DFT results

Formula & Space group & Method & Formation energy [eV/atom] \\
\hline
TaNb3C2N2 & P3m1, no. 156 & DFT-PBEsol & -0.8 \\